Co₂(CO)₈/Si₂H₆ thermal ALD of CoSi₂ (Co₂(CO)₈ dosed first) on Si-terminated CoSi₂(111), doses: 10 Pa for 2 s then 100 Pa for 10 s, with 5 s purges; a mean-field microkinetic model on r2SCAN+rVV10//rev-vdW-DF2 (worse than guessing on published processes) (remark: this model missed its lab check; growth from the precursor alone may be false; the model has no sink for the precursor's carbon, so any that stays limits growth; unlimited, CVD-like growth from an endless supply of gas, with solid C favoured; the amount may depend on the film's assumed reach); net Co growth per cycle (300 °C): 52 atoms/nm²; net Si growth per cycle (300 °C): 100 atoms/nm²
thermal ALD of Co on Co(0001) from Co(iPr-amd)2, then chd, doses: 10 Pa for 2 s then 100 Pa for 10 s, with 5 s purges, chd: 1,3-cyclohexadiene, iPr-amd: N,N'-diisopropylacetamidinate; a mean-field microkinetic model on rev-vdW-DF2 (worse than guessing on published processes) (remark: this model missed its lab check; the precursor already loosens a ligand as it lands; the model has no sink for the precursor's carbon, so any that stays limits growth; saturation is unsure, as dense layers rebuild the surface; no growth of Co, with solid C favoured; that may be false, as this functional puts deposition too far uphill); net Co growth per cycle (100 °C): 0.00 atoms/nm²; net Co growth per cycle (200 °C): 0.00 atoms/nm²; net Co growth per cycle (300 °C): 0.00 atoms/nm²; net Co growth per cycle (400 °C): 0.00 atoms/nm²